DFT results

5-atom W nucleus on low-cristobalite SiO2(101) covered with 4.9 Si-CH3 moieties per nm², lowest total energy among the structures sampled, no cluster-surface reaction
functional: DFT (PBEsol)
remark: the same calculation in r2SCAN+rVV10 missed its lab check; rests on an intact structure that is metastable against reacting with the surface
Eb = [n E_adatom/slab − E_cluster/slab − (n − 1) E_slab]/n: 4.85 eV
E_detach (one atom to an isolated adatom): 6.74 eV
fragmentation energy, N → 3 + 2 atoms, both fragments adsorbed: 7.25 eV